First-principles data

WC run on (001)-oriented ordered Ba₀.₅Sr₀.₅ surface (No. 141), 9.6 Å film finished: E_surf = 0.65 J/m^2
PBEsol run on (100)-oriented Ba₂PbF₆ surface (No. 71), 6.4 Å film finished: E_surf = 0.42 J/m^2
r²SCAN run on (010)-oriented In₂AlNP₂ surface (No. 44), 3.9 Å film finished: E_surf = 0.69 J/m^2
PBEsol run on (110)-oriented BaLa₃ surface (No. 123), 5.2 Å film finished: E_surf = 0.66 J/m^2
PET-OMat-S (machine-learned potential) run on (010)-oriented Rb₂CaSn₂Se₄ surface (No. 12), 4.2 Å film finished: E_surf = 0.19 J/m^2
r²SCAN run on (110)-oriented Nb₅Pd₄Au surface (No. 123), 7.9 Å film finished: E_surf = 2.21 J/m^2
HSE06 run on (010)-oriented In₄GaP₄As surface (No. 44), 8.2 Å film (remark: doubtful: it includes the strain energy of another functional's geometry) finished: E_surf = 0.64 J/m^2
r²SCAN run on (112̄0)-oriented BaMgPdAl surface (No. 160), 6.7 Å film finished: E_surf = 0.78 J/m^2
r²SCAN run on (110)-oriented Ir₄Pt₅ surface (No. 139), 11.7 Å film finished: E_surf = 2.89 J/m^2
PBEsol run on (110)-oriented Mg₃AuZn₂ surface (No. 123), 9.3 Å film (remark: doubtful: the cells may differ in a second way, such as a distortion that only some of them made, so their differences needn't come from the stated change) finished: E_surf = 0.85 J/m^2
PBEsol run on (112̄0)-oriented Y₂CS surface (No. 194), 7.3 Å film finished: E_surf = 1.51 J/m^2
LDA run on (112̄0)-oriented Ni₂AuInSb surface (No. 156), 4.2 Å film (remark: doubtful: it includes the strain energy of another functional's geometry) finished: E_surf = 1.34 J/m^2
r2SCAN+rVV10 run on (110)-oriented NbCr surface (No. 221), 4.3 Å film finished: E_surf = 2.53 J/m^2
rMS-RPBEl run on (112̄0)-oriented YScAu₂Ge₂ surface (No. 156), 6.5 Å film (remark: doubtful: it includes the strain energy of another functional's geometry) finished: E_surf = 1.35 J/m^2
PBEsol run on (112̄0)-oriented Ba₂AuCu surface (No. 160), 6.8 Å film finished: E_surf = 0.58 J/m^2
HSE06 run on (101̄0)-oriented MgY₃N surface (No. 167), 5.9 Å film (remark: doubtful: it includes the strain energy of another functional's geometry) finished: E_surf = 1.15 J/m^2
HISS run on (010)-oriented GeSi₃C₃Sn surface (No. 38), 10.3 Å film (remark: doubtful: it includes the strain energy of another functional's geometry) finished: E_surf = 1.83 J/m^2
r²SCAN run on (100)-oriented ThRuSi₃ surface (No. 107), 6.3 Å film finished: E_surf = 1.52 J/m^2
PBEsol run on (101)-oriented ScV₂Ga₄ surface (No. 139), 16.0 Å film finished: E_surf = 1.77 J/m^2
r2SCAN+SOC run on (112̄0)-oriented V₃Mo₂ surface (No. 166), 4.2 Å film finished: E_surf = 2.89 J/m^2
HSE06 run on (112̄0)-oriented V₂IrC surface (No. 194), 5.6 Å film (remark: doubtful: it includes the strain energy of another functional's geometry) finished: E_surf = 3.45 J/m^2
HSE06 run on CaScHf2N4 (Imma), (110) surface, 9.1 Å film (remark: doubtful: it includes the strain energy of another functional's geometry) finished: E_surf = 1.24 J/m^2
LDA run on (010)-oriented Mn₂B surface (No. 70), 7.1 Å film (remark: doubtful: it includes the strain energy of another functional's geometry) finished: E_surf = 4.28 J/m^2
PET-OMat-S (machine-learned potential) run on (110)-oriented MgSc₃Ni₂ surface (No. 123), 8.9 Å film finished: E_surf = 1.07 J/m^2